Calculated properties

PBE0-D3(BJ)//ωB97X-D3(BJ) predicts that the reactant complex of the gas-phase addition Ta((CH3)3CN)(N(CH3)2)3 + BH3 → TaH(BH2NC(CH3)3)(N(CH3)2)3 (2S+1 = 1) (remark: not checked against measurements) has a relative enthalpy ΔH at 298 K (isolated reactants taken as zero) of -200.9 kJ mol⁻¹.
RPBE at r²SCAN's lattice gives the carbon self-interstitial paired with a scandium-on-silicon substitution (Cᵢ–Sc_Si) in 4H-silicon carbide (4H polytype, charge -1, Cs symmetry, local vibrational mode: the 2nd highest of 3, mainly a stretch of Si-C) (remark: may lie within the host's longitudinal optical band) a vibrational frequency in the harmonic approximation of 965 cm-1.
RPBE//rev-vdW-DF2 gives the reaction MoO2F* → MoO2* + F* on Mo(110) precovered with 16.9 Si per nm² (1.12 nm² cell) (remark: this method puts whole depositions too far uphill; the surface itself rearranges; the layer rearranges into a higher form than its reference, and a lower one may exist; an adsorbed state may be short-lived) a ΔE_rxn (species adsorbed separately) of -0.98 eV.
scalar-relativistic r²SCAN gives a neutral C atom interacting with a neutral Cs atom in vacuum (Cs → C (at rest), vs. E_lab, classical scattering on the repulsive part of V(r), lowest state found) (remark: not checked against measurements) a nuclear stopping cross section per target atom at a projectile energy of 1207 eV of 577 eV Å², a nuclear stopping cross section per target atom at a projectile energy of 3620 eV of 965 eV Å², a nuclear stopping cross section per target atom at a projectile energy of 12065 eV of 1490 eV Å² and a nuclear stopping cross section per target atom at a projectile energy of 36196 eV of 1930 eV Å².
PBE0-D3(BJ) gives gaseous La(OEt)3 a La-O bond length (central atom to ligand) of 2.143 Å, a q_IAO of the central La of 1.24 e and a Q_Bader of the central La of 2.15 e.
r²SCAN+rVV10 predicts that polar o-ZrO₂ co-doped with cation-site Ta (12.5%) and anion-site N (6.25%) (zero pressure, one Zr₂₈Ta₄O₆₀N₄ SQS) has an effective coordination number of nitrogen of 3.6 and an average first-shell bond length of N of 2.106 Å.
optB88-vdW//rev-vdW-DF2 gives C₂H₅ adlayer on the Co(0001) surface (cell cross-section 0.85 nm^2) (remark: not checked against measurements) an average formation energy per adsorbate at a coverage of 9.4 nm⁻², relative to gas-phase CH₄ and H₂ of 1.83 eV.
r²SCAN gives interstitial O solute at the symmetric tilt grain boundary of θ-CuAl₂ with boundary plane (101) and tilt axis [010] (energetically preferred interstitial position, 0.92 nm² of boundary area per solute atom) (remark: not checked against measurements; a lower structure of the clean boundary exists) an E_seg relative to a bulk CuAl₂ interstitial site (negative = bound) of -0.54 eV.
LDA predicts that AlN (wurtzite) (stress-free, single domain) has a stress-form piezoelectric constant (e33) of 1.64 C/m², a stress-form piezoelectric constant (e31) of -0.67 C/m², a stress-form piezoelectric constant (e15) of -0.36 C/m² and a substrate-clamped piezoelectric coefficient (e31,f) of -1.16 C/m².
r²SCAN predicts that the asymmetric 61.9° grain boundary (1 -5 5)/(-7 -1 1) (Σ17) in fluorite CoSi2 (remark: may depend on the cell's size) has an area-normalized excess volume of 0.18 Å, a min. Si-Si interatomic distance, d_min of 2.29 Å, a shortest Si-Co contact of 2.17 Å and a min. Co-Co interatomic distance, d_min of 2.54 Å.
ωB97X-D3(BJ) predicts that gaseous RuH(CO)3 (name: tricarbonylhydridoruthenium) has a Ru Hirshfeld charge of 0.23 e, a H Hirshfeld charge of -0.13 e, a Hirshfeld q_min(CO ligand) of -0.07 e, a highest net charge on an individual carbonyl ligand from Hirshfeld population analysis of -0.02 e, an unpaired spin population on ruthenium from Hirshfeld analysis of 0.98 and an unpaired spin population on hydrogen from Hirshfeld analysis of 0.00.
r²SCAN predicts that cubic rhodium metal (space group Fm3̄m) (constant hydrostatic P = −2 GPa, tension ∥ [100], other σ_ij relaxed, σ and ε referenced to the state under P alone) (remark: run without spin, though a magnetic state lies lower at the highest stress; past the first instability in r2SCAN) has a min. phonon freq. (12.5% tensile strain, small-supercell q-points, excl. Γ acoustic modes, imaginary if < 0) of -2.13 THz, a min. phonon freq. (15% tensile strain, small-supercell q-points, excl. Γ acoustic modes, imaginary if < 0) of -3.04 THz and a min. phonon freq. (22.5% tensile strain, small-supercell q-points, excl. Γ acoustic modes, imaginary if < 0) of -3.94 THz.